DFT results

4H-SiC (P63mc), interstitial C next to interstitial O, 4H polytype, charge +2, Cs symmetry, local vibrational mode: the 4th highest of 6 found about its light atoms, mostly of atoms other than the defect's C and O, in a phonon gap | r²SCAN (remark: its lab check passed, but had no case like this; further local modes may be missing) | harmonic isotopic shift Δν relative to ¹²C on ¹³C labeling of a single site 1.39 Å from the C of the defect: -12.3 cm⁻¹
TaC (Fm-3m), randomly placed Cl atoms on C sites, 2.9 per 100 lattice sites, or 6% of the C sites | PBEsol | density ρ: 14.3 g/cm³ | ΔV/V_0 vs. the defect-free crystal with equal site count (uncertainty ≥ 0.5 percentage points): 3.0 %
Si/Ce co-doped tetragonal HfO2 (P42/nmc) with 6.25% Si and 6.25% Ce on the cation sites, 0 GPa, Hf28Si2Ce2O64 quasirandom supercell, single configuration | PBEsol (remark: not checked against measurements; the tetragonal cell is distorted, and is tetragonal only on average) | short lattice constant of the pseudocubic cell: 5.047 angstrom | median of the three pseudocubic lattice parameters: 5.059 angstrom | length of the longest pseudocubic cell edge: 5.246 angstrom
Si(100)-2×1 surface saturated with H–Si–Si–OH dimers, all oriented the same way within a row, surface Si atom (bonded to O and 2 Si, and to F of the adsorbate; 1.5 Å below the adsorbate-free surface's top heavy atom) beside reacted hexafluorobutadiene (split into C4F5 (on Si) and F (on Si)), coverage 0.85 × 10¹⁴ cm⁻² | PBEsol ΔSCF on r2SCAN+rVV10 geometries (remark: its lab check passed, but had no case like this; other products may be lower) | E_B(Si 2p3/2) (adsorbate-free surface E_vac = 0, calibrated to one experimental line): 105.47 eV | Si 2p3/2 BE shift from the substrate signal: 1.76 eV
pre-reaction complex of the gas-phase protolysis Ga(CH3)3 + CH3OH → Ga(CH3O)(CH3)2 + CH4, total electron spin 0 | r2SCAN-D4//ωB97X-D3(BJ) (remark: not checked against measurements) | enthalpy relative to the separated reactants at 298 K: -53.0 kJ mol⁻¹
a-Si:H (10% H, H12Si108 cell), reaction Si-Si + H2O → Si-OH + H-Si of one molecule with one Si-Si bond, for a typical Si–Si bond of 2.35 Å, with 4 Si neighbors on the attacked atom and 4 on the leaving atom, whose other bonds make angles of 98°, 100° and 102° with this bond | PBE0-D3(BJ) on r2SCAN+rVV10 geometries (remark: barely checked against measurements; a learned potential made the glass; other bonds change too; some cells of the glass have a lower form; probably about 0.2 eV too low, to judge by coupled cluster on molecules; the highest of 3 saddles) | energy of the transition state with respect to the separated reactants (free molecule and glass): 2.09 eV
Mg-doped tetragonal (P42/nmc) ZrO2 with Mg on 3.12% of cation sites and compensating vacancies on 1.56% of O sites, in-plane lattice fixed to the polar phase's (111) plane at -2% biaxial strain, most stable orientation of this phase, one Zr31MgO63 special quasirandom structure | r²SCAN (remark: the same calculation in r2SCAN+rVV10 missed its lab check) | tr(ε^S)/3 (static, relative): 52.1 | clamped out-of-plane static dielectric constant, with the fourfold axis tilted about 55° from the normal: 73.8 | smallest principal component of the clamped static dielectric tensor: 18.8 | intermediate principal static dielectric constant (strain-clamped): 41.4 | greatest principal value of the static relative permittivity tensor at zero strain change: 96.2
a-SiO2 with a surface OH coverage of 4.1 per nm², reaction OH* + phenol → OPh* + H2O, supercell area of 1.45 nm² | optB88-vdW//r2SCAN+rVV10 (remark: r2SCAN+rVV10 missed its lab check on barriers; one patch of a glass that a learned potential made; the adsorbed and transition states count from slightly different forms of the surface; the slab has a lower form) | activation barrier from the adsorbed state: 1.52 eV
aqueous-phase [Ni(C9H6NO)(H2O)4]+, octahedral, triplet, ligand bound by 1 phenolic O and 1 ring N; ligand, in any protonation state: 8-hydroxyquinolinate | ωB97M-V/SMD//B3LYP-D4 with no outer waters | intrinsic atomic orbital partial charge on nickel: 1.37 e | intrinsic atomic orbital charge on the 8-hydroxyquinolinate ligand: -0.71 e | mean net charge per inner-sphere water molecule in the intrinsic atomic orbital basis: 0.09 e | most positive IAO partial charge among the hydrogen atoms: 0.433 e | N_α − N_β on Ni: 1.75
substitutional tungsten impurity on a host site 2.2 Å below the stepped (211) face of iridium | RPBE on rescaled rev-vdW-DF2 geometries (remark: the same calculation in rev-vdW-DF2 missed its lab check on pure metals) | formation energy of substitutional W on the Ir site (referenced to the elemental solids): -1.39 eV | E_segr from a like site at 4.6 Å depth to this site (negative if exothermic): -0.34 eV
Tl2Rh3S2 (R-3m), r2SCAN-relaxed structure | HSE06 + Boltzmann transport with a constant mean free path (remark: the same calculation in r2SCAN missed its lab check) | ordinary low-field Hall coefficient R_H for B ∥ a at 295 K (negative for electrons): 3.82 ×10⁻¹⁰ m³/C | R_H (ordinary, B → 0, B ∥ c, T = 295 K, negative if electron-like): 7.32 ×10⁻¹⁰ m³/C | ordinary Hall coefficient R_0 in the weak-field limit at 295 K, averaged over directions (negative for electron-like carriers): 4.99 ×10⁻¹⁰ m³/C
TiH2Cl⁺ (rearranged) + H + 2e⁻ channel in the electron ionization of gas-phase TiH3Cl | r2SCAN-D4//ωB97X-D3(BJ) (remark: not checked against measurements) | thermodynamic energy threshold E_thr at 0 K: 9.93 eV